Mn2CoSn in F-43m, (110) surface, 6.3 Å film
functional: r2SCAN
remark: doubtful: it includes the strain energy of another functional's geometry
γ_surf: 0.9 J/m^2

ZrPt2Se4Te2 in #8, free-standing 2D crystal, 1 layer thick
functional: LDA
remark: doubtful
EA: 4.9 eV

RuIr3Si2 in #26
functional: PBEsol
density of states within about 0.4 eV of the Fermi energy: 0.519 states/eV per atom
VRH shear modulus G: 124.9 GPa
E_VRH: 329.5 GPa
Poisson's ratio (Hill): 0.319

Ti6Pb2O(10-10) surface in #164, 5.1 Å thick
functional: r²SCAN+rVV10
electron work function: 4.1 eV